Formula, Space group, Theory, Largest site-resolved magnetic moment [μB], Volume magnetization μ_0M [T], Magnitude of the spin polarization at the Fermi level [%], Energy gain of the FM state over the most stable alternative spin configuration [meV per magnetic atom]
LiNi2MnO4, I4/mmm, r2SCAN+U, 3.48, 0.00, 0.0, -35
Na2Ti2OTe2, I4/mmm, r2SCAN+rVV10, 0.94, 0.00, 0.0, -108
La₃BaO₂, R3̄m, r2SCAN meta-GGA, 0.30, 0.00, 0.0, -4
RhPb2, I4/mmm, r2SCAN+rVV10, 0.39, 0.06, 9, 9